Simulation summary

compound & symmetry & theory & result \\
\hline
rubidium tetrafluoroferrate(III) & P4/mmm & r2SCAN+U & average on-site plus induced spin moment μs per Fe 5 μ_B \\
AgMnO2 & Cmcm & r2SCAN & average on-site plus induced spin moment μs per Mn 3.93 μ_B \\
Hf6MnSi2 & P-62m & r2SCAN & average on-site plus induced spin moment μs per Mn 2.48 μ_B \\
MnIn2F8 & C2/m & r2SCAN+U & average on-site plus induced spin moment μs per Mn 5 μ_B \\
PdPtF6 & R-3 & r2SCAN & average on-site plus induced spin moment μs per Pd 2 μ_B \\
BiCoRhO6 & P312 & r2SCAN & average on-site plus induced spin moment μs per Rh 1.47 μ_B \\
AgPtF4 & I4/mcm & r2SCAN & average on-site plus induced spin moment μs per Pt 1 μ_B \\
FrCoO2 & Cmcm & r2SCAN & average on-site plus induced spin moment μs per Co 1.85 μ_B \\
RbTl2TiI6 & P1 & r2SCAN+U+rVV10 & average on-site plus induced spin moment μs per Ti 1 μ_B \\
NiRh3Ga & Cmcm & r2SCAN & average on-site plus induced spin moment μs per Ni 1.06 μ_B \\
Ba3Sn2MoO9 & C2/m & r2SCAN+U & average on-site plus induced spin moment μs per Mo 2 μ_B \\
Y4MnSe7 & Cm & r2SCAN+rVV10 & average on-site plus induced spin moment μs per Mn 5 μ_B \\
Fr2LiEuI6 & Fm-3m & r2SCAN+U & average on-site plus induced spin moment μs per Eu 6.07 μ_B \\
C10H10CuN2O4 & P-1 & r2SCAN+rVV10 & average on-site plus induced spin moment μs per Cu 1 μ_B \\
MnVO3 & Cmcm & r2SCAN+U & average on-site plus induced spin moment μs per Mn 5 μ_B; average on-site plus induced spin moment μs per V 1 μ_B \\
LuCoO2 & R-3m & r2SCAN+U & average on-site plus induced spin moment μs per Co 2 μ_B \\